{"compound": "Cs2GeO3", "space_group": "Cmcm, No. 63", "method": "HSE", "computed band gap [eV]": 4.71}
{"compound": "Si2Tc2Th", "space_group": "I4/mmm, No. 139", "method": "r²SCAN", "formation energy [eV per atom]": -0.69}
{"compound": "LuNb2AlC2", "space_group": "P63/mmc", "method": "r2SCAN, for the best-conducting or the mean polarisation", "remark": "above a zero of ε1 at 0.97 eV that is too damped to count", "energy of the lowest plasmon for the best-conducting or the mean polarisation [eV]": 18.14}
{"compound": "BiBr3Sr3", "space_group": "Pm-3m, No. 221", "system": "gap: HSE06", "method": "the Bethe-Salpeter equation (on r2SCAN's bands, from HSE06's gap)", "photon energy of the first bright exciton (counted from HSE06's gap) [eV]": 1.97}
{"compound": "BrF4NO2", "space_group": "C2/m, No. 12", "method": "the Bethe-Salpeter equation for an X-ray absorption spectrum (on r2SCAN's bands)", "cross-section at the first peak of the N K edge by the Bethe-Salpeter equation [Mb]": 15.381}
{"compound": "Cs2CdTiSe4", "space_group": "C2/c", "method": "r²SCAN", "volume [Å³ per atom]": 35.2}
{"compound": "Mg3Pd3Sb2Sn", "space_group": "P3m1, No. 156", "method": "GGA-PBEsol", "magnetic moment [μB per atom]": 0.00}
{"compound": "Te4Zr5", "space_group": "I4/m, No. 87", "method": "r2SCAN+rVV10", "width of the hyperbolic range of photon energy [eV]": 0.00, "chroma C*": 7, "lightness L*": 71, "redness a*": 4, "yellowness b*": 6, "least plasma energy over polarisations [eV]": 2.44}
{"compound": "B3C5Y2", "space_group": "Amm2, No. 38", "method": "GGA-PBEsol", "magnetic moment [μB per atom]": 0.00}
{"compound": "F2GaH2N", "space_group": "Imm2, No. 44", "method": "HSE06+D3", "volume [Å³ per atom]": 10.4}
{"compound": "Li2MnP2", "space_group": "P-3m1, No. 164", "method": "r²SCAN", "magnetic moment [μB per atom]": 0.60}
{"compound": "CsNaTe3Zr", "space_group": "Cmcm, No. 63", "method": "r²SCAN", "density [g/cm³]": 4.85, "energy above competing phases [meV/atom]": 130, "cohesive energy [eV/atom]": 3.46}
{"compound": "CI5Y4", "space_group": "C2/m, No. 12", "method": "r2SCAN+rVV10", "density [g/cm³]": 5.45, "energy above competing phases [meV/atom]": -12, "cohesive energy [eV/atom]": 4.54, "states at Fermi level [per eV per atom]": 0.43}
{"compound": "MoNTa", "space_group": "P4/nmm, No. 129", "method": "phonons alone in PBEsol, at 300 K", "mean free path of electrons at 300 K [nm]": 16.2}
{"compound": "As2GeNa2", "space_group": "Ibam, No. 72", "method": "HSE", "computed least direct gap [eV]": 1.32}
{"compound": "Cl4FInZr", "space_group": "C2/m, No. 12", "method": "r2SCAN+rVV10 with independent particles and G0W0's gap", "electronic permittivity by independent particles": 3.57}